{"formula": "Ta in place of one Si atom 2.1 Å below the Sc-terminated ScSi(010) surface", "case": "axes c < a < b, Ta relaxes off the site", "xc": "rev-vdW-DF2", "remark": "a host atom moved far off its site", "height of Ta relative to the top atomic plane of the clean surface [Å]": -1.39, "Ta displacement from the ideal lattice site [Å]": 1.00, "nearest-neighbor Ta–Si distance [Å]": 2.58, "nearest-neighbor Ta–Sc distance [Å]": 2.74, "Bader charge on Ta [e]": -0.71, "maximal displacement magnitude among host atoms [Å]": 1.41}
{"formula": "Ta_Si in ZrSi₂(021) (Si-terminated, top-plane site)", "case": "axes c < a < b", "xc": "rev-vdW-DF2", "height of Ta relative to the top atomic plane of the clean surface [Å]": 0.24, "Ta displacement from the ideal lattice site [Å]": 0.27, "nearest-neighbor Ta–Si distance [Å]": 2.51, "nearest-neighbor Ta–Zr distance [Å]": 2.91, "Bader charge on Ta [e]": -0.18, "maximal displacement magnitude among host atoms [Å]": 0.09}